Calculated properties

lithium metaplumbate (C2/c), conduction electrons by HSE06 with spin–orbit coupling -> Seebeck coefficient at 600 K and a carrier concentration of 1e+18 cm⁻³ -468 μV K⁻¹, Seebeck coefficient at 600 K and a carrier concentration of 1e+19 cm⁻³ -274 μV K⁻¹, Seebeck coefficient at 600 K and a carrier concentration of 1e+20 cm⁻³ -108 μV K⁻¹